DFT results

trigonal Cd4Zn2S3Se3 in P3m1 was studied in CAM-B3LYP, where its calculated bandgap energy equals 4.31 eV.
Within GGA-PBEsol, monoclinic Cu2CaSnSe3S in Cm is found to have a θD from the mean sound velocity of 168.0 K.
SnSiO4 in Cmmm was studied in DFT-LDA, where its bulk modulus equals 259 GPa.
monoclinic aluminum gallium telluride (AlGaTe3) in Cc (biaxial ε∥ = -1%, (100) plane) was studied in HSE12s, where its calculated direct band gap equals 1.438 eV, its E(ε) − E(0) equals 1.215 meV atom⁻¹ and its ⟨σ∥⟩ (tension positive) equals -0.622 GPa.
Within rVV10, trigonal P2Se3 in P-3m1 is found to have a C33 of 51.96 GPa, a C44 of 9.32 GPa and a Voigt-Reuss-Hill Poisson ratio ν_VRH of 0.283.
tetragonal sodium silver chloride (NaAg2Cl3) in I4/mmm was studied in MS0, where its electron effective mass m* equals 0.33 m_0.
tetragonal intermetallic WCu2Ni in P4/mmm was studied in SOGGA, where its D(E) averaged from about 0.2 eV below to about 0.2 eV above EF equals 1.402 states/eV per atom and its average Fermi velocity equals 2.373 10⁵ m/s.
Within MN15, tetragonal ordered Sc0.5In0.5N in I41/amd (biaxial ε∥ = +1.5%, (001) plane) is found to have a calculated direct band gap of 4.389 eV.
triclinic CdGaAlSSe3 in P1 (biaxial ε∥ = -1%, (001) plane) was studied in TM, where its calculated bandgap energy equals 2.30 eV.
rock-salt CaO (under uniaxial strain of +1.6% in the [110] direction) was studied in rigid-ion Morse (force field), where its E(ε) − E(0) equals 1.493 meV atom⁻¹ and its applied uniaxial stress (σ > 0 for tension) equals 2.197 GPa.
Li4Cl3Br in Pm-3m was studied in MACE-MPA-0+D3(BJ) (machine-learned potential), where its volume equals 17.3 Å³ per atom.
orthorhombic ordered Hf0.75Ti0.25C in Cmmm was studied in DFT-LDA, where its formation enthalpy equals -0.97 eV per atom.
hR24-WB3 was studied in GGA-PBEsol, where its bulk modulus equals 300 GPa.
cubic scandium tantalum oxide (Sc3TaO) in Pm-3m was studied in r2SCAN meta-GGA, where its volume equals 17.3 Å³ per atom.
Within r2SCAN meta-GGA, Y2ScAg3O6 in C2/m is found to have a static εr of 10.8.
Within OFR2, hexagonal LaFI2 in P63/mmc is found to have a directionally averaged hole effective mass (harmonic mean) of 0.823 m_0.